intermetallic Mg7Rh2Sn2 [Immm] by r2SCAN → second-order elastic constant C11 113 GPa, second-order elastic constant C12 46.4 GPa, second-order elastic constant C13 44.5 GPa, second-order elastic constant C22 115 GPa, second-order elastic constant C23 60.9 GPa, second-order elastic constant C33 71.1 GPa
intermetallic CaMgPd [Pnma] by r2SCAN → Drude plasma energy ħΩ_p 4.51 eV, Fermi-surface rms average of vF 6.57 ×10⁵ m/s, bulk resistivity × electron mean free path 16.9 ×10⁻¹⁶ Ω m², lowest free-carrier plasma energy 4.13 eV, largest principal plasma frequency 4.77 eV, ρλ product along the best axis 15.1 ×10⁻¹⁶ Ω m²
intermetallic Li3Ga2 [R-3m] by r2SCAN → average net Bader charge per Li atom 0.84 e, average net Bader charge per Ga atom -1.26 e
Ca3Ge2P4 [P21/c] by r2SCAN → second-order elastic constant C44 50.2 GPa, second-order elastic constant C55 48.8 GPa, second-order elastic constant C66 40.1 GPa, second-order elastic constant C15 -9.7 GPa, second-order elastic constant C25 8.5 GPa, second-order elastic constant C35 -1.6 GPa